r²SCAN predicts that AgCuNi12Zn2 [#65] has a density of 9.256 g/cm³, a mean distance to the nearest neighbour of 2.446 Å, a lattice constant a of 7.027 Å, a lattice constant b of 10.18 Å, a lattice constant c of 5.049 Å and a mean distance from the Zn site to its 12 nearest neighbours of 2.538 Å.